When ordered CuBSTe0.5Se0.5 (C2, monoclinic) is calculated with GGA-PBEsol, the K_0 is 103 GPa.
We ran r²SCAN on a neutral molybdenum-on-hafnium antisite defect in HfTiMoCo (F-43m, cubic) (32-atom cell) and found that its mean outward NN displacement Δr around the defect is -0.066 Å and its maximum atomic displacement in the host lattice is 0.098 Å.
We ran r²SCAN on a neutral O vacancy (2-fold site) in PbHfO3 (Ima2) (30-atom cell, from the pure elements) and found that its defect formation enthalpy ΔH_f is 5.51 eV.
We ran r²SCAN on AgCu4Al3 (Pmma, orthorhombic) and found that its a-axis lattice constant is 8.487 Å, its unit-cell parameter b is 5.755 Å and its unit-cell parameter c is 4.346 Å.
When the neutral rhodium vacancy (site 3 of 3) in Sc6Rh5Ge (Immm, orthorhombic) (24-atom cell) is calculated with r²SCAN, the D(E) averaged from about 0.4 eV below to about 0.4 eV above E_F is 0.510 states/eV per atom.
We ran MACE-MPA-0 (machine-learned potential) on LaYSc8Ni10 (I4/mmm, tetragonal) and found that its transverse acoustic velocity v_T in polycrystalline form is 2.562 km/s and its Debye temperature Θ_D from the average sound velocity is 333.4 K.
When germanium-site lead in Mg3Sc3CuGe2 (P31m, trigonal) (1 in 6) is calculated with HSE12, the D(E) averaged from about 0.4 eV below to about 0.4 eV above E_F is 0.268 states/eV per atom.
When a sheet of PtSnMoS6 (P312, trigonal) (3 layers) is calculated with HSE, the computed electronic band gap is 0.31 eV.
When Ta4Cr3WN4 (I4mm) is calculated with HSE, the transverse acoustic velocity v_T in polycrystalline form is 3.876 km/s and the Debye temperature Θ_D from the average sound velocity is 571.2 K.
We ran PET-OMat-S (machine-learned potential) on the (110) HfVAu4 surface (P4/mmm, tetragonal) (9.8 Å film) and found that its surface energy is 1.14 J/m^2.
We ran GGA-PBEsol on the neutral oxygen vacancy (site 2 of 4) in Cs2Li2TiO4 (P-1, triclinic) (36-atom cell, from the pure elements) and found that its defect formation enthalpy ΔH_f is 5.88 eV.
We ran HSE on tin-site bismuth in a sheet of ordered Sn0.5Ge0.5Se2 (1 in 4) and found that its computed widest band gap in the vicinity of the Fermi level is 0.742 eV and its computed highest occupied to lowest unoccupied eigenvalue gap is 0.000 eV.